B3LYP-D4/C-PCM gives TS1 for Ti-O cleavage of Ti(OH)3-OTi(OH)3 (TiO2 cluster model) by aqueous F⁻ (4 further explicit waters, etchant at 1 mol/L, a path on which the metal first binds the new group; at this point: Ti-F forms) a Ti-O bond distance (bond to the leaving group) of 1.773 Å, an imaginary frequency magnitude of 106 1/cm, a d(Ti–F) of the forming bond of 2.720 Å and an angle between the forming bond and the leaving-group bond of 77 degrees.
B3LYP-D4/C-PCM gives Ti(OH)2F-OTi(OH)3 (TiO2 cluster model) + HF + H3O⁺ at TS1 of aqueous Ti-O bond cleavage (3 further explicit waters, etchant at 1 mol/L, its parts already together, a path on which the metal first binds the new group; at this point: Ti-F forms and H transfer) a Ti-O bond distance (bond to the leaving group) of 1.843 Å, an imaginary frequency magnitude of 120 1/cm, a d(Ti–F) of the forming bond of 2.400 Å and an angle between the forming bond and the leaving-group bond of 82 degrees.